tetragonal GaAg3Pd4 [I4/mmm] by r2SCAN -> density of states within about 0.2 eV of the Fermi energy 0.237 states/eV per atom
FeB-type TiSi [Pnma], (110) surface, 9.5 Å film by LDA -> density of states within about 0.2 eV of the Fermi energy 0.610 states/eV per atom
monoclinic GaPt2Zr2 [C2/c] by HSE12 -> density of states within about 0.2 eV of the Fermi energy 0.586 states/eV per atom
(101)-oriented tetragonal Co6BaAs4 surface [I4/mmm], 11.2 Å film by PBEsol -> density of states within about 0.2 eV of the Fermi energy 0.815 states/eV per atom, spin polarization around the Fermi energy -21.11 %, maximum atom-resolved spin moment 0.769 μ_B
Ti4Ru [R-3m], (10-10) surface, 8.9 Å film by r2SCAN -> density of states within about 0.2 eV of the Fermi energy 1.083 states/eV per atom
monoclinic Ta2ZrHfSe8 [C2/m], sheet, 2 layers by r2SCAN -> density of states within about 0.2 eV of the Fermi energy 0.364 states/eV per atom
HfMo2N3 [P6322], (10-10) surface, 4.3 Å film by WC -> density of states within about 0.2 eV of the Fermi energy 0.613 states/eV per atom
(100)-oriented monoclinic Mg2B surface [C2/m], 10.8 Å film by r2SCAN -> density of states within about 0.2 eV of the Fermi energy 0.271 states/eV per atom
(100)-oriented orthorhombic RhRu3 surface [Imm2], 6.7 Å film by HSE06 -> density of states within about 0.2 eV of the Fermi energy 0.709 states/eV per atom
(11-20)-oriented rhombohedral Ga2NiBa surface [R-3m], 8.3 Å film by PBEsol (remark: doubtful) -> density of states within about 0.2 eV of the Fermi energy 0.952 states/eV per atom
Au3Ge2 [P-1] by LDA -> density of states within about 0.2 eV of the Fermi energy 0.339 states/eV per atom
(100)-oriented tetragonal GaZn3Ca surface [I4mm], 6.3 Å film by HSE06 -> density of states within about 0.2 eV of the Fermi energy 0.435 states/eV per atom